Computed values

Compound & Method & Remark & Result \\
\hline
film of amorphous Lu0.6Ta0.4O1.16N0.5 on GaN & r2SCAN with hybrid band edges & a learned potential made the glass & hole barrier from the semiconductor into the insulator 0.073 eV \\
Nb3W on amorphous SiO2 & r2SCAN with HSE06 band edges & a learned potential made the glass; doubtful & φ_Bp 5.318 eV \\
crystalline Ag3Re/amorphous HfO2 interface, with 2 O/nm² at the interface & r2SCAN with HSE06 band edges & a learned potential made the glass; doubtful & φ_Bp 3.294 eV \\
crystalline TiW/amorphous ZrO2 interface, with 4.5 O/nm² at the interface & r2SCAN with HSE06 band edges & a learned potential made the glass; doubtful & φ_Bp 4.081 eV \\
ML BiOI/Sb(01-12) interface & r2SCAN+rVV10 with HSE06 band edges & this method failed a lab check: a barrier's change between two contacts, against spectra & φ_Bp 2.333 eV \\
crystalline Ti3Rh/amorphous HfO2 interface, with 7 O/nm² at the interface & r2SCAN with HSE06 band edges & a learned potential made the glass; doubtful & φ_Bp 4.111 eV \\
crystalline Ti3VC4/amorphous HfO2 interface, with 7 O/nm² at the interface & r2SCAN with HSE06 band edges & a learned potential made the glass; doubtful & φ_Bp 4.205 eV \\
ML PbI2/VS2 interface & r2SCAN+rVV10 with HSE06 band edges & this method failed a lab check: a barrier's change between two contacts, against spectra & φ_Bp 1.281 eV \\
crystalline AgTa on amorphous Al2O3 with 4.5 O/nm² between them & r2SCAN with HSE06 band edges & a learned potential made the glass; doubtful & φ_Bp 4.156 eV \\
crystalline Hf on amorphous HfO2 with 2 O/nm² between them & r2SCAN with HSE06 band edges & a learned potential made the glass; doubtful & φ_Bp 4.412 eV \\
film of amorphous Ho0.9Ca0.1O1.45 on GaN & r2SCAN with hybrid band edges & a learned potential made the glass; 4f levels left out & hole barrier from the semiconductor into the insulator 0.911 eV \\
crystalline Zr3WN4/amorphous HfO2 interface, with 7 O/nm² at the interface & r2SCAN with HSE06 band edges & a learned potential made the glass; doubtful & φ_Bp 3.397 eV \\
crystalline Hf3ZrN4/amorphous HfSiO4 interface & r2SCAN with HSE06 band edges & a learned potential made the glass; doubtful & φ_Bp 3.118 eV \\
film of amorphous Si0.8Nd0.2O1.9 on GaN & r2SCAN with hybrid band edges & a learned potential made the glass; 4f levels left out & hole barrier from the semiconductor into the insulator 1.323 eV \\
crystalline MoTaC2/amorphous HfO2 interface, with 7 O/nm² at the interface & r2SCAN with HSE06 band edges & a learned potential made the glass; doubtful & φ_Bp 3.61 eV \\